DFT results

Within r²SCAN+SOC, tetragonal Al<sub>4</sub>Nb<sub>5</sub>TiW<sub>2</sub> (I4mm, no. 107) (+1.2% shear, axes [110] and [001]) is found to have a DOS within ~0.4 eV of E<sub>F</sub> of 0.672 states/eV per atom, a strain energy E<sub>s</sub> of 0.509 meV per atom and a shearing stress of 0.831 GPa.